DFT (PBEsol) run on ordered Ba0.75Sr0.25C2 (C2, no. 5) finished: incompressibility = 46 GPa
BEEF-vdW run on NbAu6Ga (P4/mmm, no. 123) finished: DOS near E_F (about ±0.2 eV) = 0.784 states/eV per atom
HSE06 hybrid DFT run on Cu2SiS3 (Cmc21, no. 36), (001) plane strained biaxially by -3% finished: length of lattice vector a = 10.68 Å, unit-cell edge length b = 6.232 Å, unit cell dimension c = 6.169 Å, volumetric mass density = 4.065 g/cc, mean NN distance = 2.153 Å, shortest Si nearest-neighbour distance = 2.073 Å [experiment: Cu2SiS3 (high-temperature form, Cmc21): a = 3.684, c = 6.004 Å (298 K, on the paper's own axes); unstrained Cu2SiS3 (high-temperature form, Cmc21): density 3.81 g/cm³]
MACE-MPA-0 (machine-learned potential) run on CoPd2Al3 (P4/mmm) finished: atomic volume = 13.4 Å³ per atom
mBEEF run on MgTi4SnC2 (P-6m2, no. 187) finished: formation energy from the elements = -0.66 eV atom⁻¹
r2SCAN meta-GGA run on body-centered cubic Na, (111) plane strained biaxially by -1.5% finished: length of lattice vector a = 4.200 Å, mean NN distance = 3.615 Å, shortest Na nearest-neighbour distance = 3.615 Å [experiment: unstrained Na (bcc, Im-3m): a = 4.282 Å (293 K)]
HSE06 hybrid DFT run on NiCuZnAl (F-43m) finished: incompressibility = 139 GPa
DFT (PBEsol) run on NbNiGe (P4/nmm) finished: elastic stiffness coefficient c33 = 317.9 GPa, elastic stiffness coefficient c44 = 81.53 GPa, isotropically averaged Drude plasma energy = 3.651 eV, in-plane Drude plasma frequency = 3.002 eV, intraband plasma frequency ω_p (E ∥ c) = 4.687 eV, ρ × λ (directional average) = 11.84 10⁻¹⁶ Ω m²